Simulation summary

DFT (r2SCAN) gives NiIr2ZnGaGe2 [P4/nmm] a net magnetic moment of 0.0 μB per atom.